DFT results

[r2SCAN] Ga3GeMg6Si2 [#5] (remark: without LO-TO splitting): highest optical phonon frequency at Γ = 339 cm^-1